| crystal | symmetry | method | remark | result |
|---|---|---|---|---|
| Ag2SrGeS4 | I222, No. 23 | r²SCAN | - | conduction-band density of states effective mass 0.284 m_0; electron effective mass in the lightest direction 0.198 m_0; electron effective mass in the heaviest direction 0.447 m_0; CB to CB+1 separation ΔE at the CBM k-point 1.61 eV; hole density-of-states effective mass 0.48 m_0; minimum eigenvalue of the hole effective-mass tensor 0.346 m_0 |
| nickel(II) chromate | Cmmm, No. 65 | r²SCAN | the magnetic order is undecided | largest atomic magnetic moment 1.45 μB; volume magnetization μ_0M 0.43 T; absolute value of the spin polarization at E_F 98 %; FM stabilisation energy against the most favourable competing order 4 meV per magnetic atom |